Computed values

Formula; Space group; System; Functional; Remark; Result
BiFe₂O₈Sb; Immm; +1.6% axial strain in the [100] direction; HSE06; doubtful: two programs disagree under PBEsol; shortest Fe nearest-neighbour distance 2.020 angstrom
Fe₂OsP₈Ru; C2/m; -; HSE06; -; "shortest Fe nearest-neighbour distance 2.250 angstrom; longest Fe bond length in the first coordination shell 2.254 angstrom"
FeCr2S4; C2/m; -; r2SCAN; -; "shortest Fe nearest-neighbour distance 2.255 angstrom; longest Fe bond length in the first coordination shell 2.281 angstrom"